First-principles data

r²SCAN run on Ta3NbW2 (space group P4/mmm) finished: bulk modulus = 226 GPa
r2SCAN+rVV10 run on C10H24Mn2O14 (space group P-1) finished: largest spin moment within a sphere = 4.18 μB
r²SCAN run on Sc2Au3In (space group P-3m1) finished: unscreened plasma energy of free electrons = 3.61 eV, least unscreened plasma energy over polarisations = 3.09 eV, lowest plasmon = 11.90 eV, plasmonic quality −ε1/ε2 at 633 nm = 0.40, sunlight absorbed by an opaque piece = 39 %, daylight through a 10 nm film = 34 %
r²SCAN run on Eu3ReO6(BO3) (space group P63) finished: calculated whole band gap of the insulating spin = 2.70 eV